Simulation summary

cyclo[CH(SiI2)CHCHCHCH] adsorbed on Co/Si-terminated CoSi(100) / rev-vdW-DF2 (remark: a bond is so stretched that an adsorbate may be little more than its pieces) / silicon–iodine bond length in the adsorbate 2.67 Å / silicon–carbon bond length in the adsorbate 1.91 Å / longest carbon-carbon bond length in the adsorbate 1.55 Å
SiIN(C(CH3)(NCH3))(CH3) adsorbate on Si-terminated CoSi2(111) / rev-vdW-DF2 / silicon–iodine bond length in the adsorbate 2.51 Å